According to DFT (r2SCAN), Cu3O2(BO3) [P21/c, monoclinic] has a mean Bader charge (Cu) of 1.26 e, a mean Bader charge (B) of 2.41 e and a mean Bader charge (O) of -1.24 e.

At the r2SCAN+rVV10 level, KPrS2 [R-3m, rhombohedral] shows a mean Bader charge (K) of 0.81 e, a mean Bader charge (Pr) of 1.97 e and a mean Bader charge (S) of -1.39 e.

At the r2SCAN+rVV10 level, K2SrUSe4 [P2/m, monoclinic] shows a mean Bader charge (K) of 0.80 e, a mean Bader charge (Sr) of 1.49 e, a mean Bader charge (U) of 2.01 e and a mean Bader charge (Se) of -1.28 e.

At the DFT (r2SCAN) level, Ba2MgGa7 [P-4m2, tetragonal] shows a mean Bader charge (Ba) of 1.19 e, a mean Bader charge (Mg) of 1.43 e and a mean Bader charge (Ga) of -0.54 e.

According to r2SCAN+rVV10, C28H30N4O14S2 [P-1, triclinic] has a mean Bader charge (C) of 0.30 e, a mean Bader charge (H) of 0.29 e, a mean Bader charge (O) of -1.31 e, a mean Bader charge (N) of -1.34 e and a mean Bader charge (S) of 3.39 e.

According to DFT (r2SCAN), Zr3NbPd2 [P4/mmm, tetragonal] has a mean Bader charge (Zr) of 1.21 e, a mean Bader charge (Nb) of -0.72 e and a mean Bader charge (Pd) of -1.46 e.

According to DFT (r2SCAN), Ba3InGa4 [C2/m, monoclinic] has a mean Bader charge (Ba) of 1.16 e, a mean Bader charge (In) of -1.06 e and a mean Bader charge (Ga) of -0.61 e.

According to r2SCAN+U+rVV10, K3Cr2Br9 [P63/m, hexagonal] has a mean Bader charge (K) of 0.87 e, a mean Bader charge (Cr) of 1.47 e and a mean Bader charge (Br) of -0.62 e.

At the r2SCAN+U level, SrNi2V2O8 [R-3, rhombohedral] shows a mean Bader charge (Sr) of 1.70 e, a mean Bader charge (Ni) of 1.39 e, a mean Bader charge (V) of 2.24 e and a mean Bader charge (O) of -1.12 e.

According to DFT (r2SCAN), Zr2ON2 [C2, monoclinic] has a mean Bader charge (Zr) of 2.45 e, a mean Bader charge (O) of -1.40 e and a mean Bader charge (N) of -1.75 e.

According to DFT (r2SCAN), SrCaCu [Cmcm, orthorhombic] has a mean Bader charge (Sr) of 0.64 e, a mean Bader charge (Ca) of 0.73 e and a mean Bader charge (Cu) of -1.37 e.

According to DFT (r2SCAN), Y4PS3 [Cmmm, orthorhombic] has a mean Bader charge (Y) of 1.77 e, a mean Bader charge (P) of -2.11 e and a mean Bader charge (S) of -1.65 e.